First-principles data

According to PBEsol, the band of the bend of OH bonded to two Zn (one mode per cell) at the reacting site after the step O-H* + O-SiH3* → (O)2SiH2* + H2 (earlier: SiH3(NiPr2) binds at O-H and loses NiPr2 as HNiPr2) on amorphous InGaZnO4 surface with 6.9 OH groups per nm² (supercell cross-section 1.2 nm²) (remark: not checked against measurements; one small patch, and a learned potential made the glass; the product may have lower forms) has an infrared intensity per cell for polarization perpendicular to the surface of 3.8 km/mol.
According to rev-vdW-DF2, the band of the C-C stretch of CH bonded to two C and Hf (mixed with the bend of CH bonded to two C and Hf; the higher in wavenumber of 2 such; 4 modes per cell) at the reacting site after the step O-H* + HfCp2Cl2 → O-Hf(C5H5)2Cl* + HCl on α-cristobalite SiO2(101) with 4.9 single silanols per nm² (1.6 nm² cell) (remark: not checked against measurements; the product may have lower forms) has an infrared intensity per cell for polarization perpendicular to the surface of 1.2 km/mol.
According to rev-vdW-DF2, the band of the antisymmetric C-H stretch of CH3 bonded to N (mixed with the C-H stretch of CH3 bonded to N; the 3rd highest in wavenumber of 3 such; 2 modes per cell) at the reacting site after the step Hf(NMe2)4 → Hf(NMe2)3* + NMe2* on Ru(0001)-(2×2)-O (hcp hollow, 1/4 ML) (supercell cross-section 1.0 nm²) (remark: not checked against measurements; the product may have lower forms) has an infrared intensity per cell for polarization perpendicular to the surface of 1.3 km/mol.
At the rev-vdW-DF2 level, the band of the skeletal bend at C bonded to three C and Ru (the 3rd highest in wavenumber of 3 such; 2 modes per cell) at the reacting site after the step Ru(dmbd)(CO)3 → Ru(dmbd)(CO)2* + CO* (dmbd = 2,3-dimethylbutadiene) on clean Mo(110) surface (supercell cross-section 1.1 nm²) (remark: not checked against measurements; the product may have lower forms) shows an infrared intensity per cell for polarization perpendicular to the surface of 1.4 km/mol.
According to PBEsol, the band of the bend of OH bonded to three La (the 3rd highest in wavenumber of 3 such; 2 modes per cell) at the reacting site after the step O-HfCl3* + H2O → O-HfCl2(OH)* + HCl (earlier: HfCl4 binds at O-H and loses Cl as HCl) on hydroxylated (0001) surface of hexagonal La2O3 with 10.0 OH groups per square nanometer (supercell cross-section 1.2 nm²) (remark: not checked against measurements; one of several forms of this termination; the product may have lower forms; less sure, as it couples to atoms that were held) has an infrared intensity per cell for polarization perpendicular to the surface of 13 km/mol.
According to PBEsol, the band of the O-H stretch of hydrogen-bonded OH bonded to two Al (one mode per cell) at the reacting site after the step O-H* + O-Hf(OH)3* → (O)2Hf(OH)2* + H2O (earlier: HfCl4 binds at O-H and loses Cl as HCl, then H2O replaces the grafted group's Cl with OH, releasing HCl (three times)) on hydroxylated α-Al2O3(0001) slab bearing 15.3 bridging OH per square nanometer of surface (supercell cross-section 1.4 nm²) (remark: not checked against measurements; the product may have lower forms; rough, from few k-points) has an infrared band strength per cell, summed over the two in-plane axes of 630 km/mol.
According to PBEsol, the band of the antisymmetric Mo-F stretch of F bonded to Mo (one mode per cell) at the reacting site after the step O-H* + MoF6 → O-MoF5* + HF on hydroxylated monoclinic HfO2(-111), with 2.3 terminal OH and 2.3 bridging OH per nm² (1.3 nm² cell) (remark: not checked against measurements; other bonds also changed, which the equation doesn't show; the product may have lower forms) has an infrared intensity per cell for polarization perpendicular to the surface of 1.9 km/mol.
At the rev-vdW-DF2 level, the band of the Mo-N stretch of N bonded to Mo and Si (mixed with the twist of NH2 bonded to two Si; Si-N stretch of N bonded to Mo and Si; one mode per cell) at the reacting site after the step N-MoF5* + N2H4 → N-MoF4(NHNH2)* + HF (earlier: MoF6 binds at N-H and loses F as HF; one surface proton had also moved) on (0001) face of beta-Si3N4 carrying 6.0 NH2 sites and 6.0 NH sites per nm² (supercell cross-section 1.5 nm²) (remark: not checked against measurements; the product may have lower forms) shows an infrared intensity per cell for polarization perpendicular to the surface of 200 km/mol.
At the r2SCAN+rVV10 level, the band of the bend of SiH bonded to two Si and Sn (the lower in wavenumber of 2 such; one mode per cell) at the reacting site after the step SiH4(g) → SiH3* + H* (at the two atoms of one dimer (bare Si and bare Sn)) on clean Si(001)-(2×1) surface (supercell cross-section 2.4 nm²) (remark: not checked against measurements; the product may have lower forms) shows an infrared intensity per cell for polarization perpendicular to the surface of 0.3 km/mol.
According to r2SCAN+rVV10, the band of the torsion of SiH bonded to Ge (mixed with the bend of H bonded to Ge and Si; one mode per cell) at the reacting site after the step SiH3* → SiH* + H2(g) (at two bonded surface atoms (Ge-SiH3 and Ge-H)) on otherwise hydrogen-terminated Ge(110) surface (supercell cross-section 1.4 nm²) (remark: not checked against measurements; the product may have lower forms) has an infrared intensity per cell for polarization perpendicular to the surface of 0.2 km/mol.
At the PBEsol level, the band of the C-C stretch of CH3 bonded to C (2 modes per cell) at the reacting site after the step ZnEt* → Zn* + Et* (earlier: ZnEt2 dissociates at its bond to Et) on bare Ir(111) (1.0 nm² cell) (remark: not checked against measurements; the product may have lower forms) shows an infrared intensity per cell for polarization perpendicular to the surface of 2.1 km/mol.
According to rev-vdW-DF2, the band of the Mo-Cl stretch of Cl bonded to Mo (one mode per cell) at the reacting site after the step N-H* + MoO2Cl2 → N-MoO2Cl* + HCl on NH2/H-terminated AlN(10-10) (one NH2 on each surface Al, one H on each surface N) (supercell cross-section 0.9 nm²) (remark: not checked against measurements; the product may have lower forms; less sure, as it couples to atoms that were held) has an infrared intensity per cell for polarization perpendicular to the surface of 8.6 km/mol.
At the PBEsol level, the band of the In-Cl stretch of Cl bonded to In (one mode per cell) at the reacting site after the step HfCl4 → HfCl3* + Cl* on bare InP(110) (1.5 nm² cell) (remark: not checked against measurements; the product may have lower forms) shows an infrared intensity per cell for polarization perpendicular to the surface of 3.8 km/mol.
According to r2SCAN+rVV10, the band of the bend of SH bonded to Zn (one mode per cell) at the reacting site before the step S-H* + HfCl4 → S-HfCl3* + HCl on zinc-blende ZnS(110) with 1 ML of H2S (one per surface Zn), one-third dissociated into SH and H (supercell cross-section 1.2 nm²) (remark: not checked against measurements) has an infrared intensity per cell for polarization perpendicular to the surface of 5.7 km/mol.